{"compound": "(403̄) monoclinic Ni₇Ta₂ surface", "space_group": "C2/m", "system": "no spin", "method": "DFT-r2SCAN", "surface energy per unit area [J/m2]": 2.74}
{"compound": "monoclinic HgO₄Y₂", "space_group": "C2/m", "method": "DFT-r2SCAN", "density [g cm⁻³]": 7.08, "energy relative to competing phases [meV atom⁻¹]": -16, "cohesive energy of the solid [eV atom⁻¹]": 5.76}
{"compound": "Li3Ni4SbO8", "space_group": "C2/m", "method": "r2SCAN+rVV10", "density [g cm⁻³]": 5.73, "energy relative to competing phases [meV atom⁻¹]": 37, "cohesive energy of the solid [eV atom⁻¹]": 4.74}
{"compound": "Hf2TiN", "space_group": "R-3m", "method": "DFT-r2SCAN", "max. atomic moment [μ_B]": 0.90, "saturation magnetization [T]": 0.00, "absolute DOS spin polarization at EF [%]": 0.00, "lowest energy among non-FM spin configurations, referenced to FM [meV per magnetic atom]": -43}
{"compound": "CsTbS2", "space_group": "P63/mmc", "method": "r2SCAN+rVV10", "bulk modulus B0 [GPa]": 48}
{"compound": "(112) tetragonal NdPd₆Th surface", "space_group": "P4/mmm", "method": "DFT-r2SCAN", "energy of hydrogen adsorption with the regularized-restored SCAN (r²SCAN) functional [eV]": -0.803, "ΔE_ads(CO) at the r²SCAN level [eV]": -1.76, "r²SCAN adsorption energy difference ΔE_H − ΔE_CO [eV]": 0.96}
{"compound": "rhombohedral Hf₃LaN₄", "space_group": "R3̄m", "method": "DFT-r2SCAN", "density [g cm⁻³]": 11.75, "energy relative to competing phases [meV atom⁻¹]": 21, "cohesive energy of the solid [eV atom⁻¹]": 7.16, "density of states at the Fermi level [per eV per atom]": 0.25}
{"compound": "NiAs-type palladium antimonide", "system": "neutral antimony vacancy, Sb-rich", "method": "DFT-r2SCAN", "defect formation energy [eV]": 1.53}
{"compound": "(100) monoclinic Ag₅Au₄Zn₂ surface", "space_group": "P2/m", "method": "DFT-r2SCAN", "workfunction [eV]": 4.45}
{"compound": "triclinic B₄O₉Sm₂", "space_group": "P1̄", "method": "DFT-r2SCAN", "V/N [Å^3/atom]": 9.6}
{"compound": "Li2Sr2Zn15", "space_group": "R-3m", "method": "DFT-r2SCAN", "modulus of rigidity [GPa]": 41, "Young's modulus (Y) [GPa]": 103}
{"compound": "rhombohedral Hf₁₂N₇Ti", "space_group": "R3̄", "system": "neutral nitrogen vacancy, N-rich", "method": "DFT-r2SCAN", "defect formation energy [eV]": 3.60}
{"compound": "trigonal Al₄C₄Zr", "space_group": "P3̄m1", "system": "beryllium in an interstitial position", "method": "DFT-r2SCAN", "binding energy for single-Be insertion [eV]": 0.99, "ΔV on adding one Be atom [Å3]": 2.6, "net cell magnetic moment change ΔM for one added Be atom [μ_B]": 0.00}
{"compound": "GaInO₃ II", "method": "DFT-HSE06", "calculated minimum direct band gap [eV]": 3.51, "lab value": "GaInO3 (β-Ga2O3 type, C2/m): band gap = 3.3 eV (approximate)"}
{"compound": "(101) monoclinic C₄Hf₂Ti₃ surface", "space_group": "C2/m", "method": "DFT-r2SCAN", "workfunction [eV]": 3.79}
{"compound": "In31RhTe16S32", "space_group": "Cm", "system": "(110) surface", "method": "DFT-r2SCAN", "remark": "may be polar", "surface energy per unit area [J/m2]": 0.44}
{"compound": "cubic O₇TiV₂", "space_group": "Pa3̄", "system": "gap: HSE06", "method": "the Bethe-Salpeter equation (on r2SCAN's bands, from HSE06's gap)", "first optically allowed excitonic transition energy (using the HSE06 bandgap) [eV]": 3.13}
{"compound": "hexagonal Ge₃Sc₅", "space_group": "P6₃/mcm", "method": "r2SCAN+rVV10", "formation enthalpy [eV atom⁻¹]": -0.94}
{"compound": "matlockite-type BaClF", "space_group": "P4/nmm", "method": "r2SCAN+rVV10", "density [g cm⁻³]": 4.63, "energy relative to competing phases [meV atom⁻¹]": -59, "cohesive energy of the solid [eV atom⁻¹]": 5.18, "lab value": "density = 4.51 g/cm³ (tetragonal, 291 K)"}
{"compound": "Fe5Ga3", "space_group": "Fmm2", "method": "DFT-r2SCAN", "formation enthalpy [eV atom⁻¹]": -0.06}
{"compound": "cubic GaIn₃O₆", "space_group": "Ia3̄", "system": "aluminum in an interstitial position", "method": "the study of a defect (r2SCAN, against HSE06's band edges)", "defect formation energy E_f (EF at midgap, most favorable chemical potentials) [eV]": -0.71, "formation energy of the interstitial with the Fermi level at midgap, referenced to the pure element [eV]": -4.38}
{"compound": "cubic In₃NbRh₄", "space_group": "Im3̄m", "method": "DFT-r2SCAN", "total magnetic moment per atom [μB per atom]": 0.00}
{"compound": "hexagonal FeGe", "space_group": "P6/mmm", "system": "(0001) surface", "method": "DFT-r2SCAN", "remark": "on the Fe3Ge side of (0001), next to Fe", "r2SCAN activation energy for H₂O dissociation from the gas phase [eV]": 0.71, "r²SCAN barrier height ΔE‡ for dissociating adsorbed H₂O [eV]": 0.88, "r²SCAN transition state energy for dissociative chemisorption of H₂O [eV]": 0.705, "adsorption energy ΔE_ads of H₂O dissociated into neighboring fragments, calculated with r2SCAN [eV]": -0.83}
{"compound": "orthorhombic Pd₃Rh₃Zr₂", "space_group": "Pmmm", "method": "DFT-r2SCAN", "V/N [Å^3/atom]": 15.6}